Calculated properties

| Compound | Space group | Theory | Remark | Result |
|---|---|---|---|---|
| Nb | P63/mmc | r2SCAN meta-GGA | - | volume-normalised absorption cross-section of a small spherical particle in water over 400–700 nm 9.6 μm²/μm³; volume-normalised absorption cross-section of a small spherical particle in water over 700–1350 nm 2.7 μm²/μm³ |
| Sc4W2Zn3C3 | C2/c | r2SCAN meta-GGA | - | DOS(EF) 0.45 per eV per atom |
| MnFeCo2P2 | Pmc21 | r2SCAN meta-GGA | - | Mn 3d orbital occupancy per atom 5.7; centre of gravity of the occupied Mn 3d states with respect to the Fermi energy -2.86 eV; Fe 3d orbital occupancy per atom 7.1; centre of gravity of the occupied Fe 3d states with respect to the Fermi energy -2.06 eV; Co 3d orbital occupancy per atom 7.9; centre of gravity of the occupied Co 3d states with respect to the Fermi energy -2.30 eV |
| Ca2MgZn6 | P-3m1 | r2SCAN meta-GGA | - | volume per atom 19.6 Å³/atom |
| AgCuVO4 | I-4 | HSE06 hybrid DFT | - | calculated smallest direct gap 2.61 eV |
| Y2ScRhGa3Sn2 | Amm2 | r2SCAN meta-GGA | - | N_4d(EF) of Y in states/(eV·Y atom) 0.48; N_3d(EF) of Sc in states/(eV·Sc atom) 0.66; N_4d(EF) of Rh in states/(eV·Rh atom) 0.50; N_4s(EF) of Ga in states/(eV·Ga atom) 0.081; N_4p(EF) of Ga in states/(eV·Ga atom) 0.16; N_5s(EF) of Sn in states/(eV·Sn atom) 0.037 |
| Mn2Se3 | C2/m | r2SCAN meta-GGA | metallic, and in good metals electrons carry most of the heat | B/G 1.57; P-wave velocity VP 3.91 km s⁻¹; S-wave velocity VS 2.30 km s⁻¹; mean sound speed 2.54 km s⁻¹; Debye temperature TD 272 K; minimum lattice thermal conductivity κ_min 0.61 W/m-K |
| BaTh2S5 | P21/c | r2SCAN+rVV10 | - | density-of-states mass of conduction electrons 0.85 m0; electron effective density of states (Nc) at 300 K 2e+19 cm^-3; energy separation to the next conduction band 0.25 eV; hole effective mass mh* 0.96 m0; effective hole mass for density of states calculations 0.90 m0; NV (300 K) 2.2e+19 cm^-3 |
| Sm3Os2O10 | P-1 | r2SCAN meta-GGA | - | Bader partial charge averaged over Sm sites 2.27 e; Bader partial charge averaged over Os sites 2.32 e; Bader partial charge averaged over O sites -1.14 e |
| BaPt2Ga2 | Fddd | r2SCAN meta-GGA | - | mean Ba Bader volume 27.1 Å3; mean Pt Bader volume 27.0 Å3; mean Ga Bader volume 17.2 Å3 |
| C14H16CuN8O10 | P-1 | r2SCAN+rVV10 | - | shear elastic modulus 12.0 GPa; Young's modulus 31.5 GPa; lateral contraction ratio ν 0.31; crystallographic density Dx 1.92 g/cm3; bulk modulus (K) 21.2 GPa; universal anisotropy 7.0 |
| C8H20Br2CoN4O4 | P21/c | r2SCAN+rVV10 | - | Bader partial charge averaged over N sites -0.74 e; Bader partial charge averaged over H sites 0.18 e; Bader partial charge averaged over Co sites 1.25 e; Bader partial charge averaged over C sites 0.31 e; Bader partial charge averaged over O sites -0.77 e; Bader partial charge averaged over Br sites -0.66 e |
| LaMgAu2Ga2 | P-3m1 | r2SCAN meta-GGA | - | shear elastic modulus 39.4 GPa; Young's modulus 103 GPa; lateral contraction ratio ν 0.31; crystallographic density Dx 9.29 g/cm3; bulk modulus (K) 87.2 GPa; universal anisotropy 0.37 |
| C14H20Cl2N2Na2O7S2 | C2 | r2SCAN+rVV10 | - | C 2p orbital occupancy per atom 2.9; mean energy of the filled carbon 2p states measured from the valence band edge -4.45 eV; O 2p orbital occupancy per atom 4.9; mean energy of the filled oxygen 2p states measured from the valence band edge -3.67 eV; N 2p orbital occupancy per atom 3.7; mean energy of the filled nitrogen 2p states measured from the valence band edge -2.79 eV |
| LaSc2Ga4 | Immm | r2SCAN meta-GGA | - | Ga 4s orbital occupancy per atom 1.1; centre of gravity of the occupied Ga 4s states with respect to the Fermi energy -6.48 eV; Ga 4p orbital occupancy per atom 2.4; centre of gravity of the occupied Ga 4p states with respect to the Fermi energy -2.24 eV |
| Y3Rh | Cmcm | r2SCAN meta-GGA | - | volume per atom 27.3 Å³/atom |